First-principles data

ωB97M-V/SMD//B3LYP-D4 with 12 explicit outer waters predicts that the reaction [Fe(H₂O)₆]³⁺ + I⁻ ⇌ [FeI(H₂O)₅]²⁺ + H₂O in aqueous solution (remark: this method missed its lab check; the method's mean absolute error on like measurements is 1.8 log units) has a log K for binding at 25 °C of -3.3 and a standard Gibbs energy of reaction (ΔrG°) at 25 °C of 18.6 kJ mol⁻¹.
RPBE//r²SCAN+rVV10 gives the reaction GeH4(g) → GeH3* + H* (dissociative adsorption; GeH3 goes to the Ge rest atom and H to the Ge adatom) at an adatom and the nearest rest atom (bare Ge and bare Ge) on 2×2 adatom structure of clean Ge(111) (1.66 nm² cell) (remark: not checked against measurements) an adsorption energy prior to reaction, negative for binding of 0.14 eV and an energy of the product relative to the separated reactants of -0.36 eV.
RPBE gives a vanadium substitutional on Al in θ-CuAl₂ (#140) (remark: not checked against measurements) a relaxation volume of -2.6 Å^3, a local moment of the impurity atom of 1.9 μ_B, a difference in total spin moment between the defective and perfect supercells, M(defect) − M(perfect) of 1.9 μ_B, a slope of the defect formation energy versus biaxial strain in the (001) plane (tensile positive) of 1 meV/% and a strain derivative of the defect formation energy under uniaxial tension along [100] of 0 meV/%.
rev-vdW-DF2//r²SCAN+rVV10 predicts that the removal of one surface atom as CuCl2(g) on initially bare Cu(100), after adsorbing 11.8 Cl per nm² (1.01 nm² cell) (remark: not checked against measurements; a rebuilt layer, which a real surface needn't reach; an upper bound) has a minimum removal energy over the sites sampled, any ligands coming from the surface of 1.81 eV.
harmonic transition-state theory on optB88-vdW//rev-vdW-DF2 predicts that cyclo[CCHCHCHCH]* -> cyclo[CCCHCHCH]* + H* on Si-terminated TaSi₂(101̄2) (remark: the same calculation in rev-vdW-DF2 missed its lab check on barriers) has a lg(k_fwd/s⁻¹) at 200 °C of 4.0, a lg(k_fwd/s⁻¹) at 300 °C of 5.6 and a lg(k_fwd/s⁻¹) at 400 °C of 6.7.
rev-vdW-DF2 gives the band of the O-H stretch of weakly hydrogen-bonded OH bonded to Si (one mode per cell) at the reacting site after the step O-H* + SiMe2(NMe2)2 → O-SiMe2(NMe2)* + HNMe2 on α-cristobalite SiO2(101) with 4.9 single silanols per nm² (1.6 nm² cell) (remark: not checked against measurements; the product may have lower forms) an infrared intensity I⊥ (per cell, field perpendicular to the surface plane) of 5.8 km/mol.
DFT (r2SCAN) predicts that charge-compensated Zn-doped HfO₂, space group Pbcn (No. 60), 9.38% cation-site doping, 4.69% of O sites vacant (stress-free, one quasi-random Hf29Zn3O61 cell) (remark: not checked against measurements) has an energy above the polar orthorhombic phase (Pca2_1) of 80.4 meV per formula unit.
one-shot HSE06 on r²SCAN+rVV10 orbitals and geometries gives a free-standing (111) slab of monoclinic (P21/c) ZrO₂ with 5 cation layers (with 5 H2O taken up on each face per 49 Å² cell) (remark: the same calculation in r2SCAN+rVV10 missed its lab check) a γ_surf (mean of both faces, relative to the crystal and free H2O at 0 K) of -0.3 J/m^2 and a ΔE_ads per H₂O vs. the bare slab (exothermic if negative) of -0.945 eV.
r²SCAN+rVV10//rev-vdW-DF2 gives PF₃ on P-precovered Ru(0001) (5.9 P/nm²) (1.02 nm² cell) (remark: the same calculation in rev-vdW-DF2 missed its lab check on clean surfaces; the surface itself rearranges; an adsorbed state may be short-lived) an Ead (negative = bound) of -1.82 eV and a coverage-induced change in adsorption energy from the clean surface (positive if weaker) of 0.42 eV.
a collision-limit estimate on r²SCAN-D4//PBE0-D3(BJ) with Lindemann falloff gives the gas-phase reaction MoH2(EtCp)2 → MoH(EtCp)2 + H (remark: not checked against measurements) a log10 of the upper limit to the rate constant in s⁻¹ at 300 °C in 100 Pa of N₂ of -8.4.
binary-encounter-Bethe (BEB) theory on Hartree-Fock orbitals with an ωB97M-V threshold gives gaseous LiCp (name: (cyclopentadienyl)lithium) (remark: not checked against measurements) a total electron-impact ionization cross section at the peak of 13.2 Å² and an electron ionization (EI) cross-section peak energy of 68 eV.
r²SCAN-D4//ωB97X-D3(BJ) predicts that gaseous WF4(OH)⁻ (triplet, anion of: tetrafluoro(hydroxo)tungsten) (remark: the singlet is spin-contaminated, so the true gap may differ much; a ground state's spin is unsure) has a singlet energy relative to the triplet (without ZPE) of -0.03 eV.
r²SCAN+rVV10 gives AlMe3 adsorbed on amorphous InGaZnO4 with 6.9 OH per nm² (coverage 0.86 per nm², intact) (remark: one small patch, and a learned potential made the glass; the surface is metastable, as it has a lower form; at best metastable, as a reacted form is lower in r2SCAN+rVV10) a closest bonding distance of adsorbate Al to surface O of 1.89 Å and a largest change in Al-C bond length on adsorption of 0.046 Å.
rev-vdW-DF2 gives CH2CCH2 adsorbed on Si-terminated MnP-type RhSi(011) (axes b < a < c) a shortest interfacial C–Rh bond, adsorbate C to surface Rh of 2.27 Å, a shortest interfacial C–Si bond, adsorbate C to surface Si of 1.92 Å, a longest C-H bond length in the adsorbate of 1.10 Å and a maximum C–C bond distance in the adsorbate of 1.53 Å.
DFT (r2SCAN) predicts that Ru in an interstitial position in monoclinic ordered Sc₀.₁₂₅Al₀.₈₇₅N (#8) (an ordered alloy) has a closest ruthenium–nitrogen distance, charge state +3 of 1.97 Å, a closest ruthenium–nitrogen distance, charge state +2 of 2.07 Å, a closest ruthenium–nitrogen distance, charge state +1 of 2.26 Å, a closest ruthenium–nitrogen distance, charge state 0 of 1.98 Å, a closest ruthenium–nitrogen distance, charge state -1 of 2.03 Å and a closest ruthenium–nitrogen distance, charge state -2 of 2.06 Å.
DD-RSH-CAM gives a C substitutional on S in 1T-HfS₂ (#164) (remark: a further charge may be stable) a most positive stable charge of 2 e and a lowest stable charge state q of -2 e.